Computed values

DFT-LDA gives trigonal GaY₂BN₄ (P3m1, No. 156) an average electron effective mass of 0.16 mₑ. GGA-PBEsol gives cubic ordered AlSb₀.₂₅As₀.₇₅ (P-43m, No. 215) an average electron effective mass of 0.15 mₑ. GGA-PBEsol gives monoclinic HfO2 (P21/c) an average electron effective mass of 1.26 mₑ. r²SCAN predicts that monoclinic ordered Sn₁.₅Si₁.₅N₄ (Pm, No. 6) has an average electron effective mass of 0.31 mₑ.